formula, case, theory, remark, "log10 of the rate constant in s⁻¹ (300 °C, in 100 Pa of N2)"
the gas-phase reaction Al(N(CH3)2)2(iPr-amd) → Al(CH3CH(CH2)NC(CH3)NCH(CH3)CH3)(N(CH3)2) + HN(CH3)2, "iPr-amd: N,N'-diisopropylacetamidinate", transition-state theory on CCSD(T)//PBE0-D3(BJ) with Lindemann falloff, the same calculation in ωB97M-V missed its lab check on main-group rates, -7.3